Simulation summary

SiHCl3 adsorbed on Si-terminated NiSi2(111) precovered with 15.6 Si per nm², 1.15 nm² cell by rev-vdW-DF2 → Cl–Si bond length in the adsorbate 2.05 angstrom, Si–H bond length in the adsorbate 1.48 angstrom
Si₂Cl₆* on Co/Si-terminated CoSi(100) precovered with 6.8 Cl*/nm², 1.17 nm² surface supercell by rev-vdW-DF2 → Cl–Si bond length in the adsorbate 2.05 angstrom, internal Si-Si bond length of the adsorbate 2.35 angstrom